Computed values

## InB<sub>3</sub>N<sub>4</sub> in P-43m
LDA results
volume: 7.8 A^3/atom

## CrMoC<sub>2</sub> in P6<sub>3</sub>/mmc, +1% biaxial strain in the (0001) plane
PET-OMat-S (machine-learned potential) results
volume: 9.5 A^3/atom